- F-decorated V_O near the interface between Al₂O₃ and In₀.₅Ga₀.₅As(110), 0.3 Å inside the amorphous Al₂O₃ layer, measured from interface 1 with the upper (110) face of In₀.₅Ga₀.₅As: HSE06 hybrid DFT (remark: one site in one model; this method missed its lab check) isotropic part of the 69Ga hyperfine tensor at the atom with the largest spin, charge state 0 1070.4 MHz
- H interstitial in the interfacial region of HfO₂ on Ga-terminated (001) GaAs, 0.7 Å into the amorphous HfO2 from interface 2, the lower cation-terminated (001) face of GaAs against HfO2, bonded to 1 O at charge +1, bonded to 1 O at charge -1: HSE06 hybrid DFT (remark: one site in one model; the H stays a proton, with its electrons on the stack's own atoms; this method missed its lab check) isotropic part of the 69Ga hyperfine tensor at the atom with the largest spin, charge state 0 2575.7 MHz